DFT (r2SCAN) run on Ni5Al3 in Cmmm, Ni on Al's site paired with one Al vacancy, with the a axis shorter than b (remark: not checked against measurements; a lower form of the defect may exist) finished: pressure derivative of the migration enthalpy, ∂Hm/∂p, for hops along c = 1.4 Å^3, ν* (Vineyard), ∥ c = 47 THz, magnitude of the imaginary frequency at the saddle point along c = 2.6 THz
HSE06 on r²SCAN geometries run on amorphous In-Ga-Zn-O (In:Ga:Zn = 3:1:2), In atom (with a share of the trapped electrons; neighbours O at 2.05, 2.10 and 2.23 Å; nearest metal In at 2.82 Å; 4.08 Å from the defect) at an O vacancy holding one H (charge -1; as H on metal; the missing O was bonded to 3 In and 1 Zn; nearest metals Zn at 1.7 Å, In at 2.1 Å, In at 2.4 Å, In at 2.5 Å and In at 3.5 Å) (remark: such values missed their lab check, which had only other elements; a learned potential made the glass; it may ionize in a larger cell; metals trap two of the electrons, and in HSE06 such forms are almost never as stable as charge +1; the sign means little, as η is near 1) finished: nuclear quadrupole interaction constant C_Q(¹¹⁵In) = -324 MHz, quadrupole asymmetry parameter η = 0.86
DFT (r2SCAN) run on 3C-SiC in F-43m, La on Si's site (remark: this charge state isn't settled) finished: dNN(La–C) at q = +2 = 2.20 Å, La displacement from the ideal lattice site, charge state +2 = 0.38 Å
DFT (r2SCAN) run on ZB gallium monoarsenide, S_As–Si_As center, charge 0, Cs symmetry, local vibrational mode: the 3rd highest of 3, mainly a stretch of Ga-Si finished: harmonic vibrational frequency = 381 1/cm, harmonic vibrational frequency (64-site supercell, single k-point) = 384 1/cm, harmonic wavenumber for ²⁸Si → ³⁰Si isotopic substitution at the Si atom of the defect = 371 1/cm
DFT (r2SCAN) run on wurtzite gallium mononitride, V_Ga–V_N center, in its lowest form at each charge (remark: not checked against measurements) finished: charge-state -1 relaxation volume, Fermi level pinned to the valence band edge = -2.5 Å^3, relaxation volume ΔV_rel of the -1 charge state, Fermi energy at the conduction band edge = -8.3 Å^3, ∂E^f/∂ε_biax, (001) plane, tensile ε > 0, q = -1, EF = VBM = 70 meV/%, dE_f/dε for uniaxial stress ∥ [100] (ε > 0 in tension, q = -1, EF = E_VBM, min. over orientations) = -3 meV/%, max ∂E_form/∂ε for [100] uniaxial stress, tension positive, maximum taken over orientations, charge state q = -1, εF = VBM = 72 meV/%
optB88-vdW//rev-vdW-DF2 run on reaction Mo(CH2CHCH2)Cp(CO)* → Mo(CH2CHCH2)(Cp)* + CO* on Mo(321) (remark: this method puts whole depositions too far uphill) finished: ΔrE for separately adsorbed species = -0.11 eV
DFT (r2SCAN) run on diamond cubic elemental silicon in Fd-3m, no. 227, C_Si–Cu_i center, net spin 0 μB at charge +1 and 1 μB at charge 0 (remark: one charge is never the lowest (negative U); the pair isn't bound at some charges) finished: ΔQ in the one-dimensional configuration coordinate diagram (+1/0) = 0.44 amu^½ Å, largest atom displacement on changing charge state, +1/0 = 0.03 Å
r²SCAN+rVV10 run on amorphous WO3 with 4.1 OH per nm² (a model of tungsten's native oxide), reaction C4H9S* + H2 → BuSH + H* at a full inhibitor layer of butanethiol (bound by BuSH + OH* → C4H9S* + H2O; 4.1 per nm²), 1.46 nm² cell (remark: one patch of a glass that a learned potential made) finished: dTS(H–S) of the bond formed in the reaction = 1.68 Å, dTS(H–W) of the bond formed in the reaction = 1.84 Å, transition-state distance of the cleaved H-H bond = 0.93 Å, S–W separation at the saddle point for the bond that breaks = 2.70 Å, lower bound on the imaginary frequency of the transition state = 237 1/cm, ZPE(TS) − ZPE(separated reactants) = 0.12 eV